Task: estimate the DFT (r2SCAN) result for K3ZnH5 (I4/mcm).
Answer: mean phonon frequency (K) 106 cm-1, mean phonon frequency (Zn) 126 cm-1 and mean phonon frequency (H) 825 cm-1

Q: What does DFT (r2SCAN) give for monoclinic SrBiCuOSe2 (P2_1/m)?
A: The mean phonon frequency (Sr) is 120 cm-1, the mean phonon frequency (Bi) is 86 cm-1, the mean phonon frequency (Cu) is 93 cm-1, the mean phonon frequency (O) is 374 cm-1 and the mean phonon frequency (Se) is 126 cm-1.